Simulation summary

Crystal; System; Method; Remark; Result
otherwise Cl-covered Si(001)-2×1; reaction Si3H8(g) → Si2H5* + SiH3* (dissociative adsorption) at the two atoms of one dimer (bare Si and bare Si), 2.36 nm² cell; HSE06-D3(BJ)//r2SCAN+rVV10; r2SCAN+rVV10 missed its lab check on barriers; "activation barrier (from the adsorbed state) 0.32 eV; transition-state energy (relative to the separated reactants) -0.63 eV; reverse barrier 2.35 eV; overall barrier (largest rise from any state to a later one) 0.32 eV"
amorphous SiO2 with 4.1 OH per nm²; "reaction Ru(acac)2(CO)2 → Ru(acac)2(CO)* + CO (Ru(acac)2(CO)2 = bis(acetylacetonato)dicarbonylruthenium) at a full inhibitor layer of acetic acid (bound by AcOH + OH* → C2H3O2* + H2O; 3.4 per nm²), 1.45 nm² cell"; rev-vdW-DF2//r2SCAN+rVV10; "not checked against measurements; an unconfirmed saddle; crowded by its periodic images; one patch of a glass that a learned potential made; the slab has a lower form"; activation barrier (from the adsorbed state) 2.30 eV